First-principles data

When cubic perovskite CsMgF₃ (+3% uniaxial strain along [111], other dimensions held) is calculated with PBEsol, the electron band mass is 0.43 mₑ.
We ran r2SCAN on a 2D form of GaN and found that its electron band mass is 0.25 mₑ.
We ran r²SCAN+D3(BJ) on H (space group Cmmm, No. 65) (+2.25% shear strain between [010] and [100]) (remark: doubtful) and found that its electron band mass is 0.78 mₑ.
We ran r2SCAN on Sc₅Al₃N₈ (space group P3m1, No. 156) and found that its electron band mass is 0.63 mₑ.
We ran PBE on KInSe2 (space group I-42d) (+2% biaxial strain in the (001) plane, other dimensions held) and found that its electron band mass is 0.28 mₑ.
When rock-salt MgS is calculated with LDA, the electron band mass is 0.34 mₑ.
When PbBi2TiO6 (space group R3) (-1% biaxial strain in the (0001) plane) is calculated with LDA+U, the electron band mass is 0.83 mₑ.
When SrAl2TiO6 (space group R32) (at 3 GPa) is calculated with r2SCAN (remark: doubtful), the electron band mass is 1.69 mₑ.
When YSc₂InN₄ (space group I4/mmm, No. 139) (-1.6% uniaxial strain along [110]) is calculated with PBEsol, the electron band mass is 0.31 mₑ.
We ran PBEsol on BaSr2Sn3O9 (space group P4/mmm) (+0.8% biaxial strain in the (001) plane) and found that its electron band mass is 0.18 mₑ.
When GaAl₃Se₆ (space group Cm, No. 8) is calculated with PBEsol, the electron band mass is 0.17 mₑ.
We ran rev-vdW-DF2 on W₂Mo₂SeTe₇ (space group P3m1, No. 156) (remark: doubtful) and found that its electron band mass is 0.49 mₑ.
We ran PBEsol on HfZrTi2S8 (space group Pm) (-2.4% biaxial strain in the (001) plane) (remark: doubtful) and found that its electron band mass is 0.46 mₑ.
When TiZrGe2O8 (space group I-4m2) is calculated with PBEsol (remark: doubtful), the electron band mass is 3.20 mₑ.
We ran PBEsol on Al₃GaO₆ (space group R3, No. 146) and found that its electron band mass is 0.38 mₑ.
We ran PBEsol on AlGa₃N₄ (space group P3m1, No. 156) (-2.25% uniaxial strain along [11-20]) and found that its electron band mass is 0.21 mₑ.